DFT results

ordered In₀.₂₅Ga₀.₇₅P₀.₂₅As₀.₇₅ in Pmm2, V_{Ga}⁰ (next to 4 As), vs. pure elements, 32 atoms/cell
functional: GGA-PBEsol
E_form: 3.29 eV

Pt₃Mo in I4/mmm, V_{Pt}⁰ (site 2 of 2), Pt-rich case, periodic cell with 36 atoms
functional: GGA-PBEsol
E_form: 2.13 eV

AgPdZr in P6₃/mmc, Pd_{Zr}⁰, vs. pure elements, 36 atoms/cell
functional: r2SCAN+SOC
remark: doubtful: it includes the strain energy of another functional's geometry
E_form: 1.07 eV

ZnMoO4 in C2/m, neutral Mo vacancy (site 2 of 2), 24-atom cell, from the pure elements
functional: r²SCAN
E_form: 11.25 eV